crystal	space group	case	method	remark	formation energy from the elements [eV per atom]
Na6CO	P-6m2	-	DFT (PBEsol)	-	0.12
NbMoTe4	-	sheet	optB88-vdW	doubtful: it includes the strain energy of another functional's geometry	-0.21
tetragonal barium iron tantalate	P4/mmm, No. 123	-	DFT (PBE)	not the ground state	-2.63
hexagonal MgO3Zn2	P63mc, No. 186	-	DFT-LDA	-	-2.01
orthorhombic SSe2Sn4Te	Pmm2, No. 25	-	MACE-MPA-0 (machine-learned potential)	-	-0.38
monoclinic CdO5Zn4	Cm, No. 8	-	DFT (PBEsol)	-	-1.38
tetragonal lead disulfide	I4/mcm, No. 140	-	DFT (PBE)	-	-0.30
cubic Fe2S4Zn	Fd-3m, No. 227	-	DFT (PBE)	-	-0.42